According to HSEsol, HgCd3S3Te in No. 8 (same cell size and shape as HgZn3S3Te) (remark: doubtful: a control may not isolate what it is meant to, or may not be quite as described) has a calculated smallest direct gap of 0.969 eV.
At the GW (G0W0 from PBE) level, InAlAsSb in No. 25 shows a calculated smallest direct gap of 0.619 eV.
According to DFT (PBE), NaBaHfBiO6 in No. 216 (remark: doubtful) has a calculated smallest direct gap of 1.189 eV.
According to TASK, cadmium tungsten molybdenum oxide (Cd2WMoO8) in No. 3 (ε_[001] = +2.4%, uniaxial) has a calculated smallest direct gap of 3.115 eV.
According to GW (G0W0 from PBE), ordered In0.5Ga0.5S in No. 187 (under an applied pressure of 2 GPa) has a calculated smallest direct gap of 1.949 eV.
According to DFT (PBE), a sheet of SnGeBi4Te8 has a calculated smallest direct gap of 0.963 eV.
According to DFT (PBEsol), TiSiC2 in No. 160 (same cell size and shape as NbSiC2) has a calculated smallest direct gap of 1.277 eV.
According to optB86b-vdW, ordered Sn0.1Si0.4Ge0.5 in No. 82 (ε_[001] = +1%, uniaxial) has a calculated smallest direct gap of 1.040 eV.
At the HSE06 hybrid DFT level, KAuSeO6 in No. 149 (under an applied pressure of 12 GPa) shows a calculated smallest direct gap of 2.880 eV.
At the DFT (PBE) level, GaAlPSb in Pmm2 (+6.75% shear strain between [010] and [001]) shows a calculated smallest direct gap of 0.338 eV.
According to RPBE, barium lead zirconium oxide (BaPbZr2O6) in No. 38 has a calculated smallest direct gap of 3.838 eV.
At the TPSS level, barium palladium oxide (Ba2PdO3) in No. 71 ((001) biaxial strain, ε = +3%) (remark: doubtful: the gap is so narrow that the bands may be crossed or inverted) shows a calculated smallest direct gap of 0.291 eV.
According to HSE06@PBE, ordered In0.75Ga0.25Se in No. 156 (ε_[11-20] = +2%, uniaxial) has a calculated smallest direct gap of 0.795 eV.
At the BLYP level, TaVO5 in P2/m (at 5 GPa) shows a calculated smallest direct gap of 0.976 eV.
At the DFT (PBEsol) level, cesium lithium indium chloride (Cs2LiInCl6) in No. 123 ((001) biaxial strain, ε = +1.6%) shows a calculated smallest direct gap of 1.285 eV.
At the HSE06@PBE level, LuAP (LuAlO3) in No. 194 shows a calculated smallest direct gap of 5.823 eV.
According to HSE06@PBE, ordered CdSe0.5Te0.5 in No. 160 ((0001) biaxial strain, ε = -1%) has a calculated smallest direct gap of 0.781 eV.
According to DFT (PBEsol), yttrium scandium indium nitride (YSc2InN4) in No. 160 has a calculated smallest direct gap of 1.488 eV.
Experimentally, unstrained MgO (Fm-3m) has a band gap of 7.77 eV. At the rSCAN level, MgO in F-43m (on the lattice of ZnO) shows a calculated smallest direct gap of 4.405 eV.
As measured, CdAl2S4 (tetragonal, I-4) has a band gap of 4.2 eV (approximate). At the SCAN level, spinel cadmium thioaluminate shows a calculated smallest direct gap of 3.017 eV.
At the HSE06@PBE level, barium aluminum tin oxide (BaAl2SnO6) in No. 155 shows a calculated smallest direct gap of 1.727 eV.
At the PBE0@PBE level, ordered AgCl0.25I0.75 in No. 156 (+2% [11-20] uniaxial strain, lateral dimensions fixed) shows a calculated smallest direct gap of 2.889 eV.
At the PBE+U level, lithium silver tantalum oxide (LiAgTa2O6) in No. 146 shows a calculated smallest direct gap of 2.224 eV.
According to HSE06@PBE, HgZnSSe in No. 160 ((0001) biaxial strain, ε = -1.5%) has a calculated smallest direct gap of 1.210 eV.
At the HSE06@PBE level, Hf3Si3N8 in No. 6 shows a calculated smallest direct gap of 3.395 eV.
At the DFT (PBE) level, Mg2CdZnS4 in Pm (on the lattice of Mg2CdZnSe4) shows a calculated smallest direct gap of 1.694 eV.
At the SCAN level, a two-dimensional (2D) nanosheet of SnSiS2Se2 shows a calculated smallest direct gap of 0.969 eV.
At the GW (G0W0 from PBEsol) level, orthorhombic SiSe2 in Ibam shows a calculated smallest direct gap of 3.377 eV.
At the DFT (PBE) level, a two-dimensional (2D) nanosheet of mercury(II) iodide (HgI2) (same cell size and shape as CdI2) shows a calculated smallest direct gap of 1.652 eV.
According to MS2, Sc2GeSnO7 in No. 8 has a calculated smallest direct gap of 4.037 eV.
At the optB88-vdW level, ordered In0.75Al0.25N in No. 160 ((10-10) biaxial strain, ε = -2%) shows a calculated smallest direct gap of 0.306 eV.
According to AM05, MgGaAlSe4 in I-4 (at 2 GPa) has a calculated smallest direct gap of 2.381 eV.